Calculated properties

Task: estimate the r2SCAN+rVV10 result for CaLa2O2F4 in I4/mmm.
Answer: modulus of rigidity 48 GPa and Young modulus 125 GPa

Q: What does r2SCAN+rVV10 give for CoTe3 in Pnnm?
A: The modulus of rigidity is 41 GPa and the Young modulus is 102 GPa.